Computed values

[HSE06 ΔSCF on r2SCAN+rVV10 geometries] F-terminated m-HfO2(-111) (18.3 F nm⁻²), surface Hf atom (bonded to 5 F and O, and to N of the adsorbate; 0.7 Å below the adsorbate-free surface's top heavy atom) beside intact adsorbed ZrCp(NMe2)3, 0.76 nm⁻² coverage (remark: its lab check passed, but had no case like this; the surface is metastable, as it has a lower form; partly dissociated, with a bond stretched by over 18%; a bond of the surface opens; less sure, as electrons probably drifted into a level that the hole pulls down; less sure for a transition metal in a compound): Hf 4f7/2 binding energy shift relative to the substrate peak = 1.63 eV